Calculated properties

gas-phase dissociation NEt2 → CH3CHNCH2CH3 + H, parent molecule: diethylaminyl radical by r2SCAN-D4//ωB97X-D3(BJ) (remark: not checked against measurements) → bond dissociation energy at 0 K 1.43 eV
La,Y-codoped polar orthorhombic (Pca2_1) HfO₂ with La on 6.25% and Y on 6.25% of the cation sites and compensating vacancies on 3.12% of the O sites, stress-free, one quasi-random Hf28La2Y2O62 cell by r2SCAN+rVV10 → mean Born effective charge of La 4.28 e, mean Born effective charge of Hf 5.14 e, mean Born effective charge of Y 3.96 e, mean Born effective charge of O -2.59 e
SiH(NMe2)3 adsorbed on Ru(0001), with a quarter layer of O in hcp hollows (2×2), coverage 0.99 per nm², intact by r2SCAN+rVV10 (remark: at best metastable, as a reacted form is lower in r2SCAN+rVV10) → net Bader charge on the adsorbate 0.29 e, work function change on adsorption -1.84 eV
single Mn atom on suspended single-layer GaS with one V_S in the top face by r2SCAN+rVV10 (remark: this method missed its lab check) → binding energy (at its deepest site, against the free atom, positive if bound) 2.89 eV, energy relative to the free atom (at the transition state for passing through) -0.35 eV, energy relative to bulk Mn (at its deepest site) 0.57 eV, energy relative to bulk Mn (at the transition state for passing through) 3.11 eV, energy relative to an adatom on the pristine sheet (at its deepest site) -2.60 eV, energy relative to an adatom on the pristine sheet (at the transition state for passing through) -0.06 eV
4H-SiC (P63mc) with Sb on 2.08% of the Si sites (1.0×10²¹ cm⁻³), periodic array of neutral dopants, site beside 4 C (hexagonal), at the undoped r2SCAN lattice, site symmetry 3m, no spin-orbit coupling by TASK on r2SCAN geometries (remark: not checked against measurements; another form is close in energy, and other methods may prefer it) → shift of the valence band edge on doping (aligned at the host's cores) -0.042 eV, spectral weight kept by the valence band edge 99 %, share of the valence band edge on Sb 0.7 %, shift of the conduction band edge on doping (aligned at the host's cores) -0.086 eV, spectral weight kept by the conduction band edge 99 %, share of the conduction band edge on Sb 7.3 %
(001) facet of θ-CuAl₂, Al-terminated, with adsorbed NH₂, 1.46 nm² cell by optB88-vdW//rev-vdW-DF2 (remark: not checked against measurements; the surface itself rearranges; at best metastable in rev-vdW-DF2; may be far too high, as forms that rebuild the surface were set aside) → mean formation energy per adsorbate (14.4 per nm², against NH3(g) and H2(g)) -0.72 eV
Ni5Al3 in Cmmm, Al on Ni's site, the 2a Ni site, with the a axis shorter than b by r2SCAN + defect scattering theory (remark: not checked against measurements) → residual resistivity in the dilute limit (averaged over directions) 22.3 μΩ cm per at.%, residual resistivity in the dilute limit (along a) 17.7 μΩ cm per at.%, residual resistivity in the dilute limit (along b) 27.0 μΩ cm per at.%, residual resistivity in the dilute limit (along c) 22.1 μΩ cm per at.%
Si, Ga-vacancy complex (Ga_Si–V_Si), charge -1, spin 1, about C3v symmetry by HSE06 hybrid DFT → net spin on all the Ga atoms -0.01 electrons, net spin on all the Si atoms 2.01 electrons
amorphous SiO₂ surface with 4.1 OH groups per nm², band of the bend of OH bonded to Si (the higher in wavenumber of 2 such; one mode per cell) at the reacting site after the step O-SiHCl2* + H2O → O-SiHCl(OH)* + HCl (earlier: SiHCl3 binds at O-H and loses Cl as HCl), 1.5 nm² cell by rev-vdW-DF2 (remark: such values missed their lab check in r2SCAN+rVV10; one small patch, and a learned potential made the glass; the product may have lower forms) → harmonic wavenumber 1231 cm-1
amorphous indium-gallium oxide (2:1 In:Ga), In atom (bonded to 6 O; 2.47 Å from the defect) at interstitial H (charge -1; as a hydroxyl; nearest metals In at 2.5 Å, Ga at 2.5 Å, In at 2.6 Å, In at 2.6 Å and In at 2.9 Å) by HSE06 on r2SCAN geometries (remark: such values missed their lab check, which had only other elements; a learned potential made the glass; it may ionize in a larger cell; metals trap two of the electrons, and in HSE06 such forms are almost never as stable as charge +1; includes a lasting rearrangement of the glass) → quadrupole coupling C_Q of ¹¹⁵In 256 MHz
amorphous indium gallium zinc oxide with an atomic ratio of In:Ga:Zn = 4:2:3, In atom (neighbours O at 2.07, 2.09, 2.11 and 2.18 Å; nearest metal Zn at 3.25 Å; 2.33 Å from the defect) at an O vacancy (charge +1; the missing O was bonded to 1 In, 1 Ga and 1 Zn; nearest metals Ga at 1.7 Å, In at 2.3 Å, Zn at 2.4 Å, In at 2.9 Å and Zn at 3.2 Å) by LAK on r2SCAN geometries (remark: not checked against measurements; a learned potential made the glass; it may ionize in a larger cell; the isotropic part lacks core polarization; this form is never the stable one in HSE06) → isotropic ¹¹⁵In hyperfine coupling 215 MHz, principal ¹¹⁵In hyperfine value (smallest in size) 200 MHz, principal ¹¹⁵In hyperfine value (middle in size) 201 MHz, principal ¹¹⁵In hyperfine value (largest in size) 242 MHz
H2Se adsorbed on Ir(111), with a quarter layer of O in fcc hollows (2×2), coverage 0.98 per nm², intact by RPBE (remark: not checked against measurements) → adsorption energy (negative if bound) -0.70 eV
Cs₇O in No. 187, r2SCAN structure by PBEsol + Boltzmann transport with a constant mean free path (remark: the same calculation in r2SCAN missed its lab check) → ordinary weak-field Hall coefficient at 295 K (negative if electron-like) (field along a) -16.2 ×10⁻¹⁰ m³/C, ordinary weak-field Hall coefficient at 295 K (negative if electron-like) (field along c) -12.9 ×10⁻¹⁰ m³/C, ordinary weak-field Hall coefficient at 295 K (negative if electron-like) (averaged over directions) -15.1 ×10⁻¹⁰ m³/C
amorphous-phase InGaZnO₄, O atom (bonded to 1 In, 1 Ga and 1 Zn; 3.11 Å from the defect) at interstitial H (charge -1; as H on metal; nearest metals Zn at 1.7 Å, Ga at 1.7 Å, Zn at 2.7 Å, Ga at 3.2 Å and Ga at 3.2 Å) by r2SCAN meta-GGA (remark: not checked against measurements; a learned potential made the glass; usually not the lowest form at this charge; without the cell's charged background, about 0.2 eV higher per unit of positive charge; with the core hole its sign may differ) → initial-state O 1s binding-energy shift (relative to its element's mean in the defect-free film) -0.47 eV, initial-state O 1s binding-energy shift (relative to the same atom without the defect) 0.02 eV
gaseous CBr by PBE0-D3(BJ) → dipole moment 1.54 D, HOMO energy -6.45 eV, computed HOMO-LUMO gap 2.97 eV, zero-point energy 4.4 kJ/mol, standard entropy at 298 K 233 J/(mol K), harmonic wavenumber of the strongest infrared band 742 cm-1
RuCp2 adsorbed on hydroxylated monoclinic HfO2(-111), with 2.3 terminal OH and 2.3 bridging OH per nm², coverage 0.76 per nm², intact by ωB97M-V//r2SCAN+rVV10 (remark: not checked against measurements) → adsorption energy (negative if bound) -0.85 eV